Computed values

We ran DD-r²SCAN on C on O's site in alpha-quartz SiO2 (P3221) (net spin 1 μB at charge +1 and 2 μB at charge 0, in a metastable form at charge 0) (remark: one charge is never the lowest (negative U); such values missed their lab check) and found that its Franck–Condon relaxation energy in charge state +1 after a vertical transition from charge state 0 is 2.58 eV and its Franck–Condon relaxation energy in charge state 0 after a vertical transition from charge state +1 is 3.31 eV.
When SiMe3F adsorbed on TiN(111), with a full layer of NH in the places of the next N (coverage 1.08 per nm², intact) is calculated with vdW-DF2 (remark: not checked against measurements; an idealized termination), the E_ads (negative for stable adsorption) is -0.40 eV.
When a Si self-interstitial in TiSi (Pnma) is calculated with RPBE + defect scattering theory (remark: not checked against measurements; only the initial slope, as a whole at.% may add far less), the Tr(Δρ0)/(3c) (c → 0) is 112 μΩ cm per at.%.
We ran ωB97X-D3(BJ) on gaseous SnCl2(py)⁺ (doublet, cation of: dichloro(pyridine)tin) and found that its q_Hirshfeld(Sn) is 0.65 e, its per-atom Cl Hirshfeld charge is -0.08 e, its Hirshfeld charge on the pyridine ligand is 0.52 e, its Hirshfeld spin population on the Sn atom is 0.59, its spin population (Hirshfeld) of each chlorine atom is 0.16 and its Hirshfeld spin population on the pyridine ligand is 0.09.
When the reaction Ta-N + HF → Ta-F + H-N of one molecule with one Ta-N bond in Ta3N5 (amorphous) (one bond chosen for a low-lying TS, d(Ta–N) = 2.08 Å, ∠Ta–N–Ta = 90° and 100° from this bond, 6 N on the attacked Ta, 3 Ta on the leaving N) is calculated with PBE0-D3(BJ) on r²SCAN+rVV10 geometries (remark: a learned potential made the glass; the molecule falls apart with no barrier; the attacked bond doesn't fully break), the theoretical supercell band gap at Γ in the product state is 3.04 eV.
When a Cl atom (in Cl2Ga; bonded to Ga, and to Al of the surface) of reacted GaCl3 (split into Cl2Ga (on Al and Ni) and Cl (on Al and Ni)) on bare NiAl(110) surface (adsorbed at a surface density of 1.08 × 10¹⁴ per cm²) is calculated with PBEsol ΔSCF on r²SCAN+rVV10 geometries (remark: its lab check passed, but had no case like this; other products may be lower), the Cl 2p3/2 core-level binding energy relative to EF (calibrated against one experimental peak) is 198.66 eV.
We ran r²SCAN+rVV10 on PhSH adsorbed on Si0.5Ge0.5(100)-(2×1), with one H on each dimer atom (0.82 intact molecules per nm²) (remark: one random arrangement of the alloy) and found that its E_def(surface) is 0.01 eV, its adsorbate preparation energy is 0.00 eV, its interaction energy between the deformed adsorbate and the deformed surface is -0.43 eV and its nonlocal dispersion contribution to the adsorption energy is -0.30 eV.
We ran ωB97M-V/SMD//B3LYP-D4 on the aqueous cleavage of the Si-O bond of Si(CH3)2(OH)-OH (a cluster model of a low-k organosilicate) by F⁻ (3 further explicit waters, etchant at 1 mol/L, associative path) (remark: this method missed its lab check) and found that its contribution of the gas-phase electronic energy to Δ‡G at T = 25 °C is -53.7 kJ/mol, its implicit solvation term in ΔG‡ (25 °C) is 81.4 kJ/mol, its ΔZPE‡ at 25 °C is 8.7 kJ/mol, its thermal correction to ΔH‡ at 25 °C (ZPE not included) is -5.2 kJ/mol and its −TΔ‡S (25 °C) is 64.8 kJ/mol.
When the reaction Sc* + SiCl4(g) → [1 Si in Sc's place, with 1 Cl adsorbed]* + ScCl3(g) at a top Sc atom (originally bonded to 5 O) on bare (111) facet of bixbyite-structured Sc2O3 (1.67 nm^2 surface supercell) is calculated with HSE06-D3(BJ)//r²SCAN+rVV10 (remark: not checked against measurements), the conversion energy ΔE_conv is -1.03 eV.
When the loss of C2H5 from CF3CH2CH3 to give CF3 in the gas phase (parent molecule: 1,1,1-trifluoropropane) is calculated with ωB97M-V//ωB97X-D3(BJ) (remark: not checked against measurements), the bond strength (BDE, 0 K) is 4.37 eV.
We ran r²SCAN on KAu4In2 (I4/mcm) (r2SCAN lattice parameters and atomic positions) and found that its average carrier speed at the Fermi level is 9.88 ×10⁵ m/s.
We ran GGA-PBEsol on the band of the C-H stretch of CH bonded to two C (5 modes per cell) at the reacting site after the step OH* + aniline → NHPh* + H2O on hydroxylated monoclinic HfO2(-111), with 2.3 terminal OH and 2.3 bridging OH per nm² (1.3 nm² cell) (remark: not checked against measurements; the product may have lower forms) and found that its absolute IR intensity A per cell (E-field perpendicular to the surface) is 7.1 km/mol.
We ran r²SCAN + Landauer transport on B at the Σ5 (210)[001] symmetric tilt grain boundary in fcc Rh (interstitial solute, areal density 6.19 nm⁻²) (remark: this method missed its lab check on pure metals' clean boundaries; the solute changed the boundary's structure; may not be converged) and found that its ΔRA relative to the clean boundary is 0.071 fΩ m², its area-normalized resistance is 0.380 fΩ m², its mean electron reflectivity is 47.3 % and its areal Landauer conductance is 1.243 ×10¹⁵ S/m².
We ran r²SCAN+rVV10 on a surface Co atom (bonded to 9 Co, and to C of the adsorbate; 0.2 Å above the adsorbate-free surface's top heavy atom; one of 2 alike) beside intact adsorbed Mo(CO)6 on clean Co(0001) (adsorbed at a surface density of 1.19 × 10¹⁴ per cm²) (remark: at best metastable, as a reacted form is lower) and found that its minimum bond distance r_min(Co–Co) is 2.45 Å, its longest Co–Co bond is 2.54 Å and its Co–C bond length to the adsorbate is 1.91 Å.
We ran r²SCAN+rVV10 on Ga,Sc-codoped m-ZrO2 (P21/c), 3.12% Ga and 3.12% Sc per cation site, compensating V_O on 1.56% of O sites (zero stress, one Zr30GaScO63 special quasirandom structure (SQS)) and found that its mean Bader charge on Ga atoms is 1.99 e, its mean Bader charge on Zr atoms is 2.68 e, its mean Bader charge on Sc atoms is 2.12 e and its mean Bader charge on O atoms is -1.34 e.
When a Cl atom (in ClMoO2; bonded to Mo) of the adsorbed product of the step Ge-H* + MoO2Cl2 → Ge-MoO2Cl* + HCl on Ge(100)-(2×1), with one H on each dimer atom (coverage 0.78 per nm²) is calculated with r²SCAN ΔSCF on r²SCAN+rVV10 geometries (remark: not checked against measurements; the product may have lower forms), the Cl 2p3/2 CLS in the initial-state approximation, relative to Cl bonded to Mo in isolated MoO2Cl2 molecules is -0.71 eV.
We ran r²SCAN-D4/SMD//B3LYP-D4 with no outer waters and a literature proton hydration energy on the solution-phase equilibrium [WO(OH)4(H2O)]⁻ ⇄ [WO(OH)5]²⁻ + H⁺ (solvent: water) (remark: the same calculation in ωB97M-V/SMD missed its lab check; the method's mean absolute error on like measurements is 4.0 log units) and found that its acidity constant pK_a at 25 °C is 17.6.
When Cl⁺ fragment ion production via e⁻ + SnClBr2 → SnBr2 + Cl⁺ + 2e⁻ in the gas phase is calculated with ωB97M-V//ωB97X-D3(BJ) (remark: not checked against measurements), the thermodynamic threshold energy at 0 K is 14.94 eV.
When the etch step H2O2(g) → H2O (near the surface, with no covalent bond to it) + O (on a further Si and a further Si), with the surface's Si-Si parted (the first reaction of H2O2 near the Si-Ge back bond of (*Ge)2(*SiH)SiH; Ge in place of two of the site's Si neighbours) on Si(100)(2×1)-H, one H atop each dimer atom (1.18 nm^2 surface supercell) is calculated with transition-state theory on HSE06-D3(BJ)//r²SCAN+rVV10 (remark: r2SCAN+rVV10 missed its lab check on barriers; another bond may react more easily), the log10(rate/s⁻¹) per free site, from the gas at 1 Torr and 25 °C is -13.3, the log10(rate/s⁻¹) per free site, from the gas at 1 Torr and 250 °C is -6.7, the log10(rate/s⁻¹) per free site, from the gas at 1 Torr and 600 °C is -3.0, the log10 of the rate constant (s⁻¹) from the adsorbed state at 25 °C is -7.0, the log10 of the rate constant (s⁻¹) from the adsorbed state at 250 °C is 1.0 and the log10 of the rate constant (s⁻¹) from the adsorbed state at 600 °C is 5.3.
We ran harmonic transition-state theory on RPBE//rev-vdW-DF2 on surface decomposition of CH3NH2* to CH3NH* + H* on the Al termination of Al3Ta(110) and found that its base-10 logarithm of the forward reaction rate constant in s⁻¹ at 200 °C is 1.9, its base-10 logarithm of the forward reaction rate constant in s⁻¹ at 300 °C is 3.9, its base-10 logarithm of the forward reaction rate constant in s⁻¹ at 400 °C is 5.3 and its log10 of the reactive uptake coefficient per gas-surface collision at T = 300 °C is -7.9.
When the reaction Ti(C2H4)CpCl2* → TiCpCl2* + C2H4* on Al-terminated γ-TiAl(110) is calculated with harmonic transition-state theory on optB88-vdW//rev-vdW-DF2 (remark: the same calculation in rev-vdW-DF2 missed its lab check on barriers), the base-10 logarithm of the forward reaction rate constant in s⁻¹ at 200 °C is 8.6, the base-10 logarithm of the forward reaction rate constant in s⁻¹ at 300 °C is 9.4, the base-10 logarithm of the forward reaction rate constant in s⁻¹ at 400 °C is 10.0 and the log10 of the reverse rate constant in s⁻¹ at 300 °C, per site at unit coverages is 5.9.
When the aqueous cleavage of the Ge-N bond of Ge(OH)3-NH2 (a cluster model of the oxidised surface of a nitride of Ge) by HF (3 further explicit waters, etchant at 1 mol/L, associative path) is calculated with PBE0-D3(BJ)/SMD//B3LYP-D4 (remark: this method missed its lab check; the change with temperature is unreliable; a structure keeps a stray imaginary mode), the base-10 logarithm of the per-bond Eyring rate in s⁻¹ at 80 °C and an etchant concentration of 1 mol L⁻¹ is 7.7.
When Ti at the Σ3 (110) twist grain boundary in bcc Mo (1.19 solute atoms per nm²) is calculated with r²SCAN (remark: this method missed its lab check; the solute's site lies off the boundary plane), the segregation energy at the most stable site, relative to the most stable site in bulk Mo (negative = bound) is 0.12 eV.
We ran ωB97M-V/SMD//B3LYP-D4 on the reaction in which OH⁻ cleaves the Zr–N bond of ZrF3-NHZr(OH)3, a model fragment of an oxidised zirconium nitride surface, in an aqueous medium (with 3 extra water molecules treated explicitly, 1 mol L⁻¹ etchant, via hydrolysis) (remark: this method missed its lab check; the metal has fewer neighbors than in many solids, so may react far more easily than its film; the metal may hold too few waters; ωB97M-V's barriers on metals are below measured ones; forms with a further bridge, which can be much lower, were left out) and found that its contribution of the gas-phase electronic energy to Δ‡G at T = 25 °C is 57.2 kJ/mol, its implicit solvation term in ΔG‡ (25 °C) is 1.2 kJ/mol, its ΔZPE‡ at 25 °C is -11.0 kJ/mol, its thermal correction to ΔH‡ at 25 °C (ZPE not included) is 2.6 kJ/mol and its −TΔ‡S (25 °C) is -5.8 kJ/mol.